compound, symmetry, functional, result
tetragonal LaGdO2Cl2, No. 99, r2SCAN meta-GGA, formation enthalpy -3.4 eV/atom
MoO(P2O7), Pnma, r2SCAN meta-GGA, calculated band gap 1.3 eV
Ba4As, Cm, r2SCAN+rVV10, "normalized volume derivative of the magnetic moment, (V/M)(dM/dV) -0.90; B 14.9 GPa"
orthorhombic K2NaAlSb2, No. 72, r2SCAN+rVV10, band-gap shift per unit pressure 43.0 meV/GPa; calculated change in band gap per unit volumetric strain -0.96 eV; calculated volume deformation potential of the minimum direct band gap -0.48 eV; B 22.2 GPa